Task: estimate the r2SCAN result for H3 Li1 O5 S1 (P1, triclinic).
Answer: density 1.96 g/cm³, energy above competing phases 16 meV/atom and cohesive energy 4.02 eV/atom

Q: What does r2SCAN give for Zr4CoGe (I422)?
A: The density is 7.08 g/cm³, the cohesive energy is 5.67 eV/atom and the states at Fermi level is 0.777 per eV per atom.